Formula  Theory  Remark  Base-10 logarithm of the doping limit per cm³
SnSe with 10^18.68 sodium dopant atoms per cubic centimetre, synthesized at 340 °C with the anion share set to 1  HSE (33% exact exchange) defect energies in mass action  in holes, at the solubility limit  18.98
BP with 10^18.6 beryllium dopant atoms per cubic centimetre, synthesized at 1100 °C with the anion share set to 0.4  VASP (PBEsol with hybrid band edges)  in holes, at the solubility limit  18.79
10^19.5 cm⁻³ Ga-doped Ge–50 at.% Si grown at a temperature of 900 °C  Ours   (r2SCAN)  in holes, at the solubility limit  20.70
GaAs with 40% GaP, doped with 10^17.9 cm⁻³ Be, grown at 1000 °C with anion share 0.5  Ours   (r2SCAN)  in holes, at the solubility limit  20.55
InP with 10^16.95 magnesium dopant atoms per cubic centimetre, synthesized at 850 °C with the anion share set to 0.7  HSE (33% exact exchange) defect energies in mass action  in holes, at the solubility limit  18.05
ZnTe with 10^17 arsenic dopant atoms per cubic centimetre, synthesized at 1000 °C with the anion share set to 0.66  Ours   (r2SCAN)  in holes, at the solubility limit  20.04
Zn-doped CuGaS2 (10^18 cm⁻³) grown at 900 °C with an anion share of 1 and a Cu share of 1  Ours   (r2SCAN)  in holes, at the solubility limit  21.18
GaP doped to 10^17.1 cm⁻³ with zinc, grown at 1000 °C in 10^−2 bar of hydrogen with the anion chemical potential a fraction 0.55 of the way from the anion-poor to the anion-rich limit, and subsequently annealed at 500 °C  Ours   (r2SCAN)  in holes, at the solubility limit  20.37
SnS with 10^18.25 sodium dopant atoms per cubic centimetre, synthesized at 300 °C with the anion share set to 1  HSE (33% exact exchange) defect energies in mass action  in holes, at the solubility limit  19.01
Si, doped with 10^20.22 cm⁻³ Ga, grown at 1200 °C  VASP (PBEsol with hybrid band edges)  in holes, at the solubility limit  20.04
GaSb, doped with 10^20.03 cm⁻³ Zn, grown at 400 °C with anion share 0.85 and 10^−3 bar of hydrogen, annealed at 400 °C  VASP (PBEsol with hybrid band edges)  in holes, at the solubility limit  20.14
Si:B (N_B = 10^18.7 cm⁻³, T_growth = 450 °C)  VASP (PBEsol with hybrid band edges)  in holes, at the solubility limit  17.55
WS2, doped with 10^20.27 cm⁻³ Nb, grown at 900 °C with anion share 0.4  VASP (PBEsol with hybrid band edges)  in holes, at the solubility limit  19.43
GaSb doped to 10^19.35 cm⁻³ with beryllium, grown at 625 °C in 10^−2 bar of hydrogen with the anion chemical potential a fraction 1 of the way from the anion-poor to the anion-rich limit, and subsequently annealed at 450 °C  VASP (PBEsol)  in holes, at the solubility limit  20.50
cubic BN doped with beryllium to a concentration of 10^18.5 cm⁻³ and grown at 1600 °C, anion share 1 and a hydrogen pressure of 10^0 bar  Ours   (r2SCAN)  hydrogen from H2 or its compound with the anion, whichever gives it the lower chemical potential; in holes, at the solubility limit  19.23
ZnTe, doped with 10^17 cm⁻³ P and 10^17.5 cm⁻³ S, grown at 900 °C with anion share 0.1  VASP (PBEsol with hybrid band edges)  in holes, at the solubility limit  19.24